Simulation summary

Co at the fcc Cu Σ13(320)[001] STGB, 1.45 solute atoms/nm² by PBEsol (remark: the same calculation in r2SCAN missed its lab check; the solute's site lies off the boundary plane) → min. E_seg, E(most stable segregation site) − E(most stable site in bulk Cu) 0.19 eV